| Formula | Symmetry | Case | Theory | Remark | Defect concentration at which κ_latt(300 K) is 10% below its defect-free value [cm⁻³] | Defect concentration at which κ_latt(300 K) is 50% below its defect-free value [cm⁻³] |
|---|---|---|---|---|---|---|
| 4H-SiC | #186 | Mg interstitial defect, polytype 4H, defect charge +2, excl. free-carrier scattering, directional avg. | PBEsol (partly with r2SCAN force constants) + T-matrix and Boltzmann transport | the same calculation in r2SCAN missed its lab check on dopants that give free carriers; the defect's scattering is probably a little low; from a small supercell, whose images affect the defect strongly | 1.1e+19 | 2.1e+20 |